Formula, System, Theory, Remark, Result
polar orthorhombic (Pca21) Hf0.5Zr0.5O2 with Se on 3.12% of the anion sites, "stress-free, one quasi-random Hf16Zr16O62Se2 cell, uniform polarization reversal through the tetragonal structure", HSE06 on r²SCAN+rVV10 geometries, not checked against measurements; the tetragonal structure is distorted, "transition-state energy for polarization switching, relative to the initial polar state 78.8 meV per formula unit"
ZrO2 (polar orthorhombic Pca2₁) doped with Sr on 6.25% of the cation sublattice and charge-balanced by vacancies on 3.12% of O sites, "(111)-oriented film at -2% epitaxial strain, biaxial, one Zr30Sr2O62 special quasirandom structure, uniform switching through the Pbcm phase, oxygen ions passing through the cation planes", LDA, not checked against measurements, "transition-state energy for polarization switching, relative to the initial polar state 119.1 meV per formula unit; energy of the switched state referenced to the as-built state, dopants staying on the same sites 7.4 meV per formula unit; ferroelectric polarization P_s along c, half of the total reversal 2P_s 69.2 μC/cm²"
"wurtzite GaN alloyed with Ca and Si at 8.33% and 8.33% of the cation sites, respectively", "(0001) film, biaxial strain ε = 0%, one Ga40Ca4Si4N48 quasirandom cell, lowest-lying unconstrained +P to −P path found, 48 f.u.", HSE06 on r²SCAN+rVV10 geometries, not checked against measurements, "transition-state energy for polarization switching, relative to the initial polar state 93.5 meV per formula unit"
Pca2₁ HfO2 with Y on 6.25% and P on 6.25% of the cation sites, "zero stress, single Hf28Y2P2O64 SQS, homogeneous polarization switching via Pbcm, O ions crossing the cation planes", PBEsol, not checked against measurements, "transition-state energy for polarization switching, relative to the initial polar state 188.6 meV per formula unit; energy of the switched state referenced to the as-built state, dopants staying on the same sites -2.3 meV per formula unit; ferroelectric polarization P_s along c, half of the total reversal 2P_s 82.0 μC/cm²"
"wurtzite GaN alloyed with Be and Si at 8.33% and 8.33% of the cation sites, respectively", "no applied stress, one quasirandom Ga40Be4Si4N48 supercell, lowest-energy route found for polarity inversion of 48 f.u., path unconstrained", LDA, not checked against measurements, "transition-state energy for polarization switching, relative to the initial polar state 106.8 meV per formula unit"
Hf0.25Zr0.75O2 (polar orthorhombic Pca2₁) doped with Gd on 6.25% of the cation sublattice and charge-balanced by vacancies on 1.56% of O sites, "zero stress, single Zr23Hf7Gd2O63 SQS, homogeneous polarization switching via Pbcm, O ions crossing the cation planes", HSE06 on r²SCAN+rVV10 geometries, not checked against measurements, "transition-state energy for polarization switching, relative to the initial polar state 164.8 meV per formula unit"
"Pca2_1 ZrO2:(La,Sc) with 3.12% La and 3.12% Sc on the cation sublattice and 1.56% charge-compensating V_O on the O sublattice", "zero stress, one Zr30LaScO63 SQS supercell, coherent switching path through the t-phase", LDA, not checked against measurements, "transition-state energy for polarization switching, relative to the initial polar state 31.5 meV per formula unit; energy of the switched state referenced to the as-built state, dopants staying on the same sites 21.4 meV per formula unit; ferroelectric polarization P_s along c, half of the total reversal 2P_s 50.3 μC/cm²"
"wurtzite GaN alloyed with Li and Si at 12.5% and 25% of the cation sites, respectively", "no applied stress, one quasirandom Ga30Si12Li6N48 supercell, lowest-energy route found for polarity inversion of 48 f.u., path unconstrained", r²SCAN+rVV10, not checked against measurements, "transition-state energy for polarization switching, relative to the initial polar state 100.1 meV per formula unit"
polar orthorhombic (Pca21) HfO2 with Sc on 6.25% of the cation sites and P on 6.25% of the cation sites, "stress-free, one quasi-random Hf28Sc2P2O64 cell, uniform polarization reversal with oxygen crossing the cation planes, through Pbcm", PBEsol, not checked against measurements, "transition-state energy for polarization switching, relative to the initial polar state 168.9 meV per formula unit; energy of the switched state referenced to the as-built state, dopants staying on the same sites -2.9 meV per formula unit; ferroelectric polarization P_s along c, half of the total reversal 2P_s 80.9 μC/cm²"
"wurtzite ZnO alloyed with Na and B at 16.7% and 16.7% of the cation sites, respectively", "zero stress, one Zn32Na8B8O48 SQS supercell, coherent switching path through the planar layered-hexagonal structure", r²SCAN+rVV10, not checked against measurements, "transition-state energy for polarization switching, relative to the initial polar state 147.3 meV per formula unit; energy of the switched state referenced to the as-built state, dopants staying on the same sites 8.9 meV per formula unit; ferroelectric polarization P_s along c, half of the total reversal 2P_s 88.2 μC/cm²"
Hf0.75Zr0.25O2 (polar orthorhombic Pca2₁) doped with Sc on 12.5% of the cation sublattice and charge-balanced by vacancies on 3.12% of O sites, "zero stress, single Hf21Zr7Sc4O62 SQS, homogeneous polarization switching via Pbcm, O ions crossing the cation planes", PBEsol, not checked against measurements, "transition-state energy for polarization switching, relative to the initial polar state 182.3 meV per formula unit; energy of the switched state referenced to the as-built state, dopants staying on the same sites 14.3 meV per formula unit; ferroelectric polarization P_s along c, half of the total reversal 2P_s 72.6 μC/cm²"
ZrO2 (polar orthorhombic Pca2₁) doped with Nd on 6.25% of the cation sublattice and charge-balanced by vacancies on 1.56% of O sites, "film orientation (001), biaxial strain -2%, one Zr30Nd2O63 SQS, switching path: uniform, polar ↔ spacer layer swap", r2SCAN, not checked against measurements, "transition-state energy for polarization switching, relative to the initial polar state 39.0 meV per formula unit; energy of the switched state referenced to the as-built state, dopants staying on the same sites 29.9 meV per formula unit; ferroelectric polarization P_s along c, half of the total reversal 2P_s 50.6 μC/cm²"
HfO2 (polar orthorhombic Pca2₁) doped with Gd on 6.25% of the cation sublattice and charge-balanced by vacancies on 1.56% of O sites, "film orientation (001), biaxial strain 0%, one Hf30Gd2O63 SQS, switching path: uniform, polar ↔ spacer layer swap", HSE06 on r²SCAN+rVV10 geometries, not checked against measurements, "transition-state energy for polarization switching, relative to the initial polar state 41.3 meV per formula unit"
Hf0.5Zr0.5O2 (polar orthorhombic Pca2₁) doped with Mg on 6.25% of the cation sublattice and charge-balanced by vacancies on 3.12% of O sites, "film orientation (111), biaxial strain +2%, one Hf15Zr15Mg2O62 SQS, switching path: uniform, polar ↔ spacer layer swap", r²SCAN+rVV10, not checked against measurements, "transition-state energy for polarization switching, relative to the initial polar state 40.4 meV per formula unit; energy of the switched state referenced to the as-built state, dopants staying on the same sites 30.9 meV per formula unit; ferroelectric polarization P_s along c, half of the total reversal 2P_s 40.7 μC/cm²; spontaneous polarization along the film normal 23.1 μC/cm²"
"wurtzite GaN alloyed with Zn and Zr at 16.7% and 16.7% of the cation sites, respectively", "(0001) film, biaxial strain ε = 0%, one Ga32Zn8Zr8N48 quasirandom cell, lowest-lying unconstrained +P to −P path found, 48 f.u.", LDA, not checked against measurements, "transition-state energy for polarization switching, relative to the initial polar state 88.3 meV per formula unit"
wurtzite AlN with Y on 8.33% of the cation sites, "(0001) film at -3% biaxial strain, one quasi-random Al44Y4N48 cell, uniform polarization reversal through the layered hexagonal structure", r2SCAN, not checked against measurements, "transition-state energy for polarization switching, relative to the initial polar state 614.9 meV per formula unit; energy of the switched state referenced to the as-built state, dopants staying on the same sites 0.8 meV per formula unit"